Relaxed structures from a DFT study of these cases:
- O on C's site with added H near the interface of nitrided SiO2 on the polar faces of 4H-SiC
- O on C's site near the interface of nitrided SiO2 on the polar faces of 4H-SiC

They can include metastable forms and reference structures, such as a clean host or a free molecule. Learned potentials proposed many of the starting structures, and made any amorphous part.

A periodic cell (C82H3N13O63Si122, charge +1, net moment 1 μB), relaxed in HSE06:
283
Lattice="11.0972 0 0 -0.4268 11.089 0 -0.4669 -0.38 26.8402" pbc="T T T"
C 7.979 0.709 0.556
C 2.022 2.07 0.73
C 3.278 7.301 0.708
C 0.195 7.955 0.694
C 10.12 2.948 0.814
C 6.329 6.525 0.765
C 1.206 5.071 0.882
N 8.366 8.797 0.917
N 5.395 9.577 0.9
N 10.536 10.979 0.923
N 4.996 1.384 0.953
N 7.085 3.615 0.995
N 4.184 4.29 1.004
N 9.239 5.833 1.033
N 2.441 10.259 0.973
Si 9.717 1.144 1.315
Si 5.018 7.863 1.3
Si 1.981 8.559 1.349
Si 10.039 9.297 1.311
Si 7.094 10.019 1.272
Si 1.568 0.334 1.37
Si 6.674 1.909 1.363
Si 3.749 2.595 1.381
Si 0.756 3.344 1.431
Si 8.766 4.144 1.444
Si 2.937 5.526 1.441
Si 8.038 7.085 1.419
Si 4.129 10.767 1.386
Si 5.834 4.786 1.452
Si -0.17 6.259 1.479
C 9.667 1.143 3.22
C 4.984 7.782 3.217
C 10.12 9.25 3.232
C 7.118 10.039 3.202
C 1.565 0.392 3.269
C 6.699 1.863 3.257
C 3.702 2.597 3.283
C 0.736 3.35 3.299
C 8.821 4.097 3.313
C 5.847 4.836 3.319
C 2.873 5.575 3.311
C -0.128 6.3 3.333
C 7.97 7.067 3.295
C 1.981 8.509 3.254
C 4.129 10.742 3.279
Si 6.267 0.149 3.891
Si 3.273 0.877 3.905
Si 0.278 1.626 3.868
Si 8.393 2.364 3.893
Si 5.418 3.097 3.906
Si 2.443 3.841 3.917
Si 10.535 4.575 3.924
Si 7.547 5.338 3.93
Si 4.575 6.071 3.915
Si 1.582 6.796 3.919
Si 9.68 7.548 3.913
Si 6.69 8.306 3.87
Si 3.702 9.011 3.878
Si 0.714 9.753 3.885
Si 8.826 10.497 3.85
C 6.263 0.142 5.794
C 3.264 0.876 5.829
C 0.268 1.637 5.76
C 8.395 2.362 5.788
C 5.422 3.096 5.797
C 2.437 3.842 5.802
C 10.536 4.586 5.805
C 7.549 5.333 5.811
C 4.574 6.067 5.802
C 1.581 6.802 5.81
C 9.684 7.549 5.802
C 6.69 8.288 5.779
C 3.706 9.007 5.788
C 0.724 9.764 5.816
C 8.827 10.489 5.759
Si 1.535 0.419 6.315
Si 9.663 1.123 6.381
Si 6.694 1.863 6.42
Si 3.72 2.612 6.406
Si 0.72 3.362 6.394
Si 8.822 4.094 6.405
Si 5.845 4.827 6.423
Si 2.873 5.57 6.417
Si -0.133 6.317 6.413
Si 7.974 7.057 6.421
Si 4.995 7.783 6.424
Si 2.012 8.517 6.435
Si 10.105 9.267 6.408
Si 7.122 10.001 6.409
Si 4.136 10.723 6.425
O 1.323 0.625 8.124
C 9.672 1.117 8.264
C 6.697 1.86 8.309
C 3.713 2.568 8.282
C 0.721 3.354 8.279
C 8.82 4.095 8.277
C 5.844 4.81 8.312
C 2.885 5.54 8.295
C -0.132 6.318 8.289
C 7.993 7.05 8.314
C 5.005 7.765 8.314
C 2.023 8.465 8.326
C 10.156 9.285 8.301
C 7.148 9.989 8.302
C 4.182 10.709 8.316
Si 10.912 -0.089 8.929
Si 7.973 0.626 8.936
Si 4.999 1.347 8.947
Si 2.013 2.144 8.873
Si 10.078 2.851 8.861
Si 7.129 3.588 8.938
Si 1.165 5.109 8.89
Si 9.272 5.806 8.935
Si 6.281 6.537 8.948
Si 8.428 8.776 8.944
Si 4.142 4.311 8.952
Si 3.311 7.246 8.967
Si 0.31 8.019 8.961
Si 5.452 9.473 8.957
Si 2.619 10.05 9.078
C 2.042 2.028 10.705
C 10.088 2.83 10.705
C 1.174 5.095 10.746
C -0.078 -0.099 10.802
C 8 0.623 10.828
C 5.001 1.344 10.835
C 7.145 3.586 10.827
C 9.282 5.793 10.831
C 6.287 6.531 10.839
C 8.434 8.772 10.83
C 4.152 4.306 10.853
C 3.296 7.244 10.868
C 0.299 8.007 10.861
C 5.437 9.467 10.852
C 2.464 10.188 10.925
Si 0.732 3.323 11.133
Si 9.719 1.142 11.43
Si 6.711 1.863 11.443
Si 8.87 4.058 11.437
Si 8.002 7.038 11.436
Si 1.612 0.369 11.505
Si 3.715 2.577 11.454
Si 5.874 4.808 11.481
Si 2.854 5.518 11.498
Si -0.111 6.263 11.493
Si 5.001 7.735 11.503
Si 2.005 8.454 11.519
Si 10.137 9.267 11.47
Si 7.139 9.989 11.462
Si 4.179 10.705 11.496
C 0.754 3.307 12.854
C 9.743 1.157 13.32
C 6.696 1.872 13.306
C 8.917 4.037 13.347
C 8.012 7.049 13.294
C 7.126 9.998 13.342
C 3.696 2.592 13.357
C 5.917 4.818 13.388
C 2.835 5.483 13.429
C -0.115 6.236 13.438
C 4.983 7.706 13.418
C 1.981 8.458 13.387
C 10.129 9.306 13.373
C 4.16 10.696 13.37
C 1.607 0.4 13.481
Si 0.373 1.824 13.883
Si 8.421 2.346 13.918
Si 2.224 3.717 13.878
Si -0.359 4.365 13.886
Si 7.679 5.321 13.92
Si 3.699 8.963 13.941
Si 8.817 10.544 13.943
Si 6.275 0.152 13.958
Si 3.351 0.874 14.007
Si 5.433 3.115 13.988
Si 9.691 7.572 13.953
Si 6.715 8.251 13.972
Si 4.564 5.946 14.057
Si 1.577 6.71 14.097
Si 0.733 9.724 14.071
C 0.745 3.281 15.168
O 7.976 5.447 15.526
H 6.729 8.249 15.45
O 3.655 0.963 15.625
O 8.411 2.183 15.552
O 3.496 8.923 15.558
O 8.568 10.739 15.572
N 6.319 0.412 15.692
N 5.38 3.098 15.744
O 4.559 5.663 15.691
N 9.518 7.774 15.66
N 0.747 9.415 15.809
N 1.641 6.779 15.867
Si 7.941 0.754 16.194
Si 5.069 1.463 16.294
H 0.725 3.253 16.255
Si 2.138 8.423 16.294
Si 9.002 6.317 16.427
Si 5.024 4.489 16.736
O 10.371 5.439 16.687
Si -0.609 8.771 16.696
Si 0.617 6.248 17.186
O 6.137 5.174 17.702
O 8.23 6.769 17.738
O 0.034 7.676 17.715
O 7.932 0.874 17.768
O 3.933 3.924 17.832
O 2.585 8.423 17.819
O 9.794 9.696 17.821
O 4.914 1.518 17.905
Si 6.887 6.347 18.52
O 1.156 5.652 18.613
O 5.97 7.671 18.689
O 0.281 0.659 18.83
Si 4 2.582 18.754
O 2.519 1.979 18.948
Si 10.02 10.473 19.218
Si 7.628 0.375 19.267
O 6.031 10.336 19.296
Si 2.468 8.854 19.356
O 2.069 10.418 19.371
Si 1.724 0.739 19.566
Si 5.539 8.839 19.729
O 9.001 -0.271 19.771
O 7.451 5.808 19.924
Si 0.684 6.375 20.032
O 3.951 8.775 19.974
O 7.42 1.716 20.136
O 10.147 6.207 20.126
O 1.431 7.835 20.083
O 4.613 2.789 20.223
O -0.372 9.825 20.564
O 8.925 3.88 20.85
Si 8.809 5.507 20.751
O 6.221 8.469 21.136
O 1.426 0.873 21.165
Si 7.916 2.701 21.332
O 1.194 5.669 21.403
Si 5.125 2.614 21.743
Si 0.211 10.693 21.829
O 6.545 3.381 21.883
O 5.434 1.078 22.17
O 8.566 6.106 22.222
O 7.614 10.422 22.163
O 8.639 1.839 22.501
Si 6.614 9.21 22.497
O 10.529 0.071 22.771
O 3.995 3.129 22.76
O 1.258 9.931 22.806
Si 8.973 0.336 23.001
Si 1.294 5.784 23.005
O 5.33 9.817 23.259
O 7.343 8.153 23.43
Si 5.285 0.238 23.542
O 1.839 4.373 23.54
Si 7.73 6.603 23.488
O 2.341 6.921 23.466
O 6.395 5.71 23.689
O -0.09 6.12 23.757
O 3.728 0.216 23.889
Si 3.189 3.67 24.038
Si 2.032 10.367 24.165
O 8.624 0.025 24.571
O 4.578 7.325 24.711
O 6.14 0.868 24.789
O 4.193 4.691 24.79
Si 5.288 5.872 24.84
O 8.637 6.542 24.805
Si 2.983 7.533 24.804
O 2.548 9.062 24.941
O 1.512 0.148 25.139
O 2.648 2.55 25.078
Si 10.121 6.059 25.105
O -0.052 2.179 25.232
O 8.27 2.373 25.367
Si 7.601 0.871 25.511
O 9.973 4.483 25.495
Si 1.427 1.668 25.685
Si 9.73 2.922 25.833
O 2.528 6.728 26.149
O -0.307 7.149 26.146
O 6.104 5.877 26.231
H 0.78 4.702 26.633

A periodic cell (C82H3N13O63Si122), relaxed in HSE06:
283
Lattice="11.0972 0 0 -0.4268 11.089 0 -0.4669 -0.38 26.8402" pbc="T T T"
C 7.992 0.714 0.553
C 2.037 2.079 0.718
C 3.294 7.313 0.709
C 0.21 7.963 0.697
C 10.134 2.954 0.809
C 6.345 6.536 0.766
N 5.016 1.394 0.939
C 1.222 5.084 0.872
N 8.385 8.804 0.919
N 5.418 9.579 0.883
N 10.551 10.985 0.914
N 7.101 3.623 0.992
N 4.203 4.31 0.984
N 9.254 5.84 1.032
N 2.458 10.266 0.957
Si 9.731 1.147 1.314
Si 5.034 7.872 1.306
Si 10.056 9.306 1.321
Si 7.111 10.022 1.277
Si 1.585 0.341 1.366
Si 6.69 1.916 1.367
Si 3.771 2.613 1.364
Si 0.773 3.357 1.422
Si 8.781 4.15 1.45
Si 2.953 5.539 1.439
Si 8.054 7.093 1.426
Si 1.996 8.57 1.353
Si 4.152 10.771 1.371
Si 5.85 4.797 1.452
Si -0.155 6.269 1.484
C 9.68 1.146 3.209
C 4.998 7.792 3.218
C 10.137 9.261 3.236
C 7.134 10.044 3.206
C 4.155 10.743 3.248
C 1.587 0.406 3.254
C 6.718 1.867 3.258
C 3.727 2.621 3.251
C 0.753 3.365 3.282
C 8.836 4.099 3.314
C 5.865 4.849 3.315
C 2.888 5.588 3.306
C -0.115 6.31 3.332
C 7.986 7.074 3.298
C 1.993 8.522 3.254
Si 0.289 1.642 3.848
Si 6.279 0.152 3.897
Si 3.317 0.897 3.857
Si 8.415 2.361 3.906
Si 5.442 3.109 3.902
Si 2.461 3.85 3.91
Si 10.55 4.583 3.925
Si 7.566 5.344 3.935
Si 4.59 6.081 3.919
Si 1.594 6.808 3.924
Si 9.696 7.559 3.923
Si 6.704 8.313 3.879
Si 3.713 9.024 3.88
Si 0.73 9.771 3.898
Si 8.842 10.503 3.863
C 3.337 0.914 5.724
C 0.28 1.663 5.713
C 6.266 0.141 5.803
C 8.427 2.346 5.803
C 5.458 3.112 5.787
C 2.455 3.854 5.793
C 10.547 4.593 5.799
C 7.57 5.336 5.812
C 4.586 6.076 5.803
C 1.586 6.815 5.811
C 9.698 7.561 5.806
C 6.697 8.291 5.784
C 3.707 9.017 5.787
C 0.743 9.809 5.832
C 8.838 10.489 5.769
Si 1.615 0.507 6.235
Si 9.72 1.106 6.41
Si 6.717 1.86 6.426
Si 3.757 2.631 6.391
Si 0.733 3.371 6.39
Si 8.839 4.085 6.412
Si 5.865 4.839 6.426
Si 2.88 5.582 6.422
Si -0.13 6.319 6.418
Si 7.985 7.061 6.429
Si 4.994 7.797 6.429
Si 2.009 8.534 6.45
Si 10.119 9.28 6.438
Si 7.125 10.006 6.421
Si 4.115 10.741 6.431
O 1.714 0.915 7.842
C 9.808 1.043 8.296
C 6.723 1.837 8.313
C 3.786 2.647 8.275
C 0.733 3.39 8.276
C 8.834 4.061 8.282
C 5.865 4.827 8.313
C 2.885 5.559 8.299
C -0.149 6.294 8.291
C 7.975 7.031 8.319
C 4.984 7.78 8.319
C 1.986 8.454 8.336
C 10.092 9.209 8.321
C 7.102 9.991 8.313
C 4.008 10.73 8.336
Si 2.078 2.219 8.806
Si 8.037 0.606 8.939
Si 4.984 1.347 8.941
Si 10.116 2.808 8.865
Si 7.134 3.575 8.935
Si 4.17 4.346 8.946
Si 1.161 5.115 8.89
Si 9.261 5.782 8.936
Si 6.272 6.547 8.949
Si 3.286 7.267 8.966
Si 0.271 7.985 8.96
Si 8.389 8.755 8.951
Si 5.362 9.508 8.955
Si 2.228 10.157 9.078
Si -0.403 10.822 9.051
C 2.033 2.009 10.665
C 10.08 2.808 10.713
C 1.162 5.085 10.75
C 7.989 0.613 10.835
C 4.987 1.339 10.835
C 7.134 3.577 10.828
C 9.266 5.778 10.836
C 6.268 6.527 10.844
C 8.404 8.755 10.844
C -0.132 -0.136 10.921
C 4.143 4.306 10.853
C 3.274 7.245 10.872
C 0.272 7.993 10.873
C 5.404 9.468 10.854
C 2.425 10.18 10.954
Si 0.728 3.3 11.12
Si 6.696 1.851 11.437
Si 3.698 2.567 11.438
Si 8.862 4.039 11.433
Si 7.983 7.024 11.442
Si 1.58 0.354 11.526
Si 9.699 1.121 11.455
Si 5.862 4.801 11.478
Si 2.841 5.516 11.493
Si -0.126 6.25 11.494
Si 4.979 7.734 11.498
Si 1.978 8.453 11.523
Si 10.102 9.243 11.511
Si 7.113 9.981 11.458
Si 4.138 10.7 11.486
C 0.746 3.287 12.846
C 9.721 1.153 13.35
C 6.68 1.863 13.308
C 8.903 4.025 13.349
C 7.996 7.034 13.306
C 7.105 9.989 13.345
C 3.68 2.583 13.352
C 5.904 4.809 13.391
C 2.822 5.474 13.43
C -0.131 6.221 13.445
C 4.965 7.7 13.419
C 1.96 8.447 13.4
C 10.104 9.28 13.412
C 4.138 10.69 13.372
C 1.589 0.395 13.51
Si 0.356 1.815 13.892
Si 8.402 2.339 13.928
Si 2.211 3.707 13.871
Si -0.37 4.35 13.874
Si 7.665 5.306 13.923
Si 3.68 8.958 13.941
Si 6.253 0.143 13.954
Si 3.332 0.867 14.011
Si 5.415 3.105 13.98
Si 9.674 7.55 13.97
Si 6.696 8.242 13.971
Si 8.797 10.533 13.955
Si 4.55 5.939 14.053
Si 1.562 6.698 14.098
Si 0.713 9.714 14.084
C 0.732 3.28 15.164
O 7.964 5.421 15.535
H 6.711 8.239 15.451
O 3.637 0.963 15.633
O 8.38 2.182 15.567
O 3.483 8.912 15.563
O 8.54 10.726 15.587
N 6.297 0.403 15.694
N 5.363 3.093 15.742
O 4.551 5.663 15.693
N 9.507 7.741 15.681
N 0.732 9.399 15.827
N 1.627 6.763 15.875
Si 7.917 0.747 16.194
Si 5.054 1.458 16.29
H 0.71 3.261 16.251
Si 2.126 8.408 16.294
Si 8.992 6.285 16.437
Si 5.008 4.482 16.729
O 10.362 5.413 16.714
Si -0.621 8.745 16.706
Si 0.608 6.23 17.192
O 6.116 5.16 17.713
O 0.026 7.656 17.733
O 7.913 0.866 17.771
O 3.916 3.92 17.83
O 8.222 6.737 17.753
O 2.578 8.408 17.822
O 9.775 9.668 17.833
O 4.905 1.514 17.906
Si 6.874 6.33 18.526
O 1.155 5.639 18.623
Si 3.991 2.579 18.748
O 5.966 7.661 18.697
O 0.279 0.638 18.818
O 2.512 1.972 18.949
Si 10.012 10.46 19.216
Si 7.621 0.37 19.268
O 6.028 10.327 19.309
Si 2.464 8.843 19.355
O 2.069 10.409 19.378
Si 1.718 0.729 19.559
Si 5.535 8.829 19.734
O 8.999 -0.263 19.774
O 7.436 5.798 19.937
Si 0.677 6.37 20.032
O 3.946 8.764 19.978
O 7.411 1.713 20.138
O 10.139 6.202 20.127
O 1.426 7.829 20.09
O 4.606 2.789 20.218
O -0.38 9.818 20.566
Si 8.802 5.504 20.753
O 8.922 3.876 20.852
O 6.214 8.459 21.143
O 1.412 0.872 21.157
Si 7.911 2.698 21.331
O 1.184 5.667 21.406
Si 5.12 2.616 21.736
Si 0.205 10.69 21.826
O 6.541 3.383 21.878
O 5.435 1.082 22.166
O 8.569 6.107 22.225
O 7.612 10.417 22.159
O 8.633 1.835 22.498
Si 6.611 9.207 22.499
O 10.524 0.067 22.769
O 3.991 3.135 22.751
O 1.259 9.934 22.799
Si 8.968 0.332 23.001
Si 1.292 5.789 23.007
O 5.33 9.822 23.258
O 7.343 8.153 23.431
Si 5.289 0.244 23.542
O 1.84 4.381 23.541
Si 7.735 6.604 23.492
O 2.338 6.929 23.462
O 6.403 5.706 23.689
O -0.091 6.127 23.76
O 3.73 0.224 23.878
Si 3.192 3.675 24.034
Si 2.035 10.374 24.157
O 8.62 0.019 24.567
O 4.584 7.328 24.681
O 6.146 0.875 24.784
O 4.2 4.695 24.78
Si 5.294 5.878 24.838
O 8.643 6.551 24.808
Si 2.991 7.54 24.797
O 2.56 9.07 24.926
O 1.512 0.155 25.125
O 2.655 2.551 25.066
Si 10.126 6.064 25.114
O -0.044 2.187 25.222
O 8.281 2.37 25.359
Si 7.606 0.872 25.516
O 9.974 4.486 25.487
Si 1.432 1.674 25.682
Si 9.738 2.925 25.833
O 2.547 6.741 26.145
O -0.299 7.159 26.145
O 6.107 5.896 26.226
H 0.798 4.724 26.623

A periodic cell (C82H4N13O63Si122, charge +1), relaxed in r2SCAN:
284
Lattice="11.0972 0 0 -0.4268 11.089 0 -0.4669 -0.38 26.8402" pbc="T T T"
C 8.007 0.707 0.546
C 2.044 2.064 0.711
C 6.363 6.519 0.747
C 3.305 7.292 0.685
C 0.227 7.951 0.681
C 10.148 2.943 0.797
N 5.027 1.384 0.915
C 1.233 5.059 0.869
N 8.398 8.791 0.886
N 5.43 9.57 0.855
N 2.47 10.255 0.939
N 10.564 10.976 0.901
N 7.115 3.613 0.97
N 4.214 4.293 0.963
N 9.27 5.828 1.007
Si 7.127 10.013 1.243
Si 1.597 0.33 1.349
Si 9.749 1.141 1.305
Si 6.702 1.908 1.342
Si 3.779 2.598 1.341
Si 5.049 7.856 1.263
Si 2.014 8.555 1.319
Si 10.068 9.293 1.288
Si 4.165 10.761 1.34
Si 0.78 3.332 1.424
Si 8.796 4.141 1.425
Si 5.863 4.784 1.425
Si 2.964 5.52 1.416
Si 8.07 7.081 1.397
Si -0.14 6.254 1.461
C 1.606 0.382 3.25
C 9.708 1.139 3.224
C 6.732 1.863 3.238
C 3.737 2.604 3.24
C 5.015 7.777 3.188
C 2.014 8.5 3.224
C 10.149 9.245 3.211
C 7.153 10.032 3.179
C 4.173 10.734 3.23
C 0.762 3.332 3.302
C 8.849 4.095 3.297
C 5.876 4.836 3.296
C 2.901 5.567 3.288
C -0.102 6.292 3.318
C 8.002 7.064 3.278
Si 3.331 0.88 3.848
Si 3.735 9.009 3.845
Si 8.858 10.49 3.84
Si 6.305 0.145 3.862
Si 0.325 1.601 3.889
Si 8.426 2.361 3.884
Si 5.448 3.099 3.885
Si 2.474 3.834 3.901
Si 10.562 4.567 3.919
Si 7.575 5.337 3.915
Si 4.602 6.068 3.894
Si 1.61 6.788 3.897
Si 9.711 7.547 3.905
Si 6.719 8.302 3.85
Si 0.747 9.739 3.856
C 3.353 0.884 5.735
C 6.309 0.144 5.769
C 0.34 1.585 5.829
C 8.431 2.361 5.781
C 5.449 3.104 5.78
C 2.462 3.836 5.788
C 10.561 4.574 5.802
C 7.573 5.337 5.801
C 4.594 6.067 5.786
C 1.603 6.791 5.791
C 9.711 7.558 5.802
C 6.712 8.288 5.766
C 3.735 9.007 5.761
C 0.761 9.741 5.776
C 8.854 10.484 5.752
Si 1.682 0.357 6.287
Si 9.686 1.106 6.398
Si 6.718 1.87 6.406
Si 3.746 2.611 6.392
Si 0.751 3.345 6.399
Si 8.843 4.095 6.404
Si 5.866 4.833 6.413
Si 2.89 5.565 6.404
Si -0.114 6.314 6.409
Si 7.996 7.062 6.414
Si 5.014 7.784 6.407
Si 2.037 8.503 6.4
Si 10.14 9.286 6.412
Si 7.147 9.999 6.4
Si 4.187 10.727 6.384
O 2.027 0.304 8.023
C 9.569 1.132 8.267
C 6.67 1.882 8.299
C 3.7 2.588 8.278
C 0.721 3.335 8.274
C 8.818 4.109 8.28
C 5.842 4.825 8.305
C 2.875 5.564 8.287
C -0.129 6.332 8.289
C 7.995 7.064 8.311
C 4.999 7.775 8.304
C 2.017 8.522 8.303
C 10.162 9.336 8.321
C 7.135 9.995 8.302
C 4.197 10.719 8.293
Si 7.911 0.644 8.939
Si 4.985 1.374 8.936
Si 2 2.093 8.898
Si 10.057 2.847 8.868
Si 7.12 3.603 8.937
Si 4.135 4.325 8.945
Si 1.162 5.107 8.891
Si 9.269 5.818 8.938
Si 6.276 6.549 8.946
Si 5.448 9.48 8.947
Si 2.542 10.188 8.912
Si 3.3 7.273 8.955
Si 0.301 8.049 8.966
Si 8.418 8.788 8.954
Si 10.74 -0.037 9.092
H 0.612 1.126 9.142
C 2.036 2.044 10.741
C 10.07 2.824 10.719
C 7.957 0.635 10.84
C 4.979 1.367 10.829
C 7.126 3.597 10.832
C 1.154 5.1 10.75
C 9.263 5.8 10.839
C 6.263 6.541 10.841
C 8.397 8.774 10.846
C 5.4 9.481 10.846
C 2.396 10.243 10.808
C -0.181 -0.127 10.937
C 4.133 4.322 10.853
C 3.269 7.269 10.859
C 0.264 8.02 10.869
Si 0.714 3.328 11.15
Si 8.851 4.063 11.448
Si 1.556 0.383 11.516
Si 9.663 1.152 11.489
Si 6.68 1.878 11.455
Si 3.698 2.595 11.47
Si 5.853 4.819 11.487
Si 2.834 5.536 11.495
Si -0.131 6.271 11.499
Si 7.975 7.04 11.451
Si 4.976 7.748 11.501
Si 1.97 8.493 11.482
Si 10.085 9.251 11.533
Si 7.101 9.998 11.472
Si 4.128 10.732 11.456
C 0.726 3.315 12.875
C 6.665 1.884 13.32
C 7.984 7.053 13.314
C 4.117 10.71 13.344
C 9.701 1.173 13.372
C 3.674 2.606 13.373
C 8.888 4.046 13.367
C 5.89 4.829 13.399
C 2.814 5.5 13.429
C 4.954 7.72 13.419
C 1.956 8.489 13.364
C 10.092 9.297 13.423
C 7.093 10.006 13.355
C 1.576 0.406 13.494
C -0.138 6.247 13.45
Si 0.344 1.834 13.912
Si 2.202 3.732 13.895
Si -0.383 4.376 13.907
Si 7.649 5.327 13.941
Si 3.67 8.981 13.932
Si 6.237 0.159 13.957
Si 3.318 0.883 14.012
Si 8.383 2.361 13.956
Si 5.405 3.127 14.004
Si 9.661 7.57 13.987
Si 6.683 8.258 13.987
Si 8.784 10.547 13.976
Si 4.539 5.96 14.067
Si 1.558 6.73 14.091
Si 0.704 9.733 14.089
C 0.729 3.294 15.198
H 6.691 8.251 15.467
O 3.619 0.965 15.634
O 8.358 2.193 15.592
O 7.946 5.444 15.553
O 3.474 8.947 15.553
O 8.528 10.735 15.605
N 6.277 0.406 15.698
O 4.54 5.679 15.705
N 9.492 7.765 15.693
N 5.354 3.103 15.76
N 0.728 9.422 15.831
N 1.631 6.796 15.865
Si 7.896 0.751 16.219
Si 5.035 1.463 16.306
H 0.713 3.271 16.287
Si 2.13 8.437 16.311
Si 8.982 6.306 16.456
Si 5 4.497 16.749
O 10.362 5.435 16.703
Si -0.63 8.769 16.719
Si 0.613 6.248 17.188
O 6.118 5.17 17.721
O 0.033 7.677 17.733
O 7.889 0.861 17.794
O 3.905 3.932 17.844
O 8.225 6.755 17.777
O 2.598 8.42 17.832
O 9.754 9.684 17.842
O 4.889 1.515 17.919
Si 6.871 6.339 18.547
O 1.167 5.648 18.609
O 5.958 7.668 18.708
O 0.281 0.643 18.833
Si 3.988 2.591 18.77
O 2.507 1.991 18.982
Si 10.009 10.466 19.232
Si 7.613 0.377 19.303
O 6.021 10.332 19.35
Si 2.469 8.85 19.372
O 2.077 10.418 19.379
Si 1.72 0.735 19.58
O 9.001 -0.246 19.802
Si 5.534 8.826 19.763
O 7.433 5.794 19.952
Si 0.687 6.366 20.029
O 3.944 8.764 20.013
O 10.146 6.203 20.114
O 1.428 7.83 20.095
O 7.409 1.729 20.157
O 4.633 2.807 20.225
O -0.377 9.799 20.567
Si 8.811 5.511 20.759
O 8.935 3.885 20.877
O 1.416 0.856 21.181
O 6.226 8.433 21.163
Si 7.924 2.705 21.357
O 1.202 5.641 21.39
Si 5.135 2.613 21.747
Si 0.213 10.661 21.836
O 6.554 3.381 21.92
O 5.441 1.068 22.158
O 8.588 6.141 22.222
O 7.594 10.421 22.165
O 8.66 1.83 22.509
Si 6.609 9.199 22.517
O 10.53 0.027 22.785
O 3.989 3.117 22.754
O 1.271 9.896 22.799
Si 8.976 0.319 23.004
Si 1.307 5.779 22.992
O 5.314 9.805 23.267
O 2.368 6.916 23.435
Si 5.285 0.236 23.538
Si 7.742 6.61 23.493
O 7.348 8.163 23.467
O 1.839 4.372 23.558
O 6.409 5.703 23.661
O -0.082 6.134 23.73
O 3.725 0.224 23.878
Si 3.196 3.662 24.038
Si 2.044 10.351 24.156
O 8.631 0.006 24.575
O 4.604 7.316 24.708
O 6.147 0.871 24.782
O 4.212 4.678 24.783
Si 5.311 5.858 24.825
O 8.647 6.527 24.813
Si 3.005 7.52 24.782
O 2.58 9.052 24.934
O 1.514 0.124 25.129
O 2.663 2.533 25.073
Si 10.141 6.052 25.087
O -0.043 2.155 25.204
O 8.281 2.371 25.35
Si 7.612 0.869 25.505
O 10.005 4.47 25.464
Si 1.436 1.65 25.669
Si 9.749 2.912 25.812
O 2.533 6.697 26.114
O -0.274 7.146 26.117
O 6.154 5.855 26.202
H 0.803 4.678 26.618
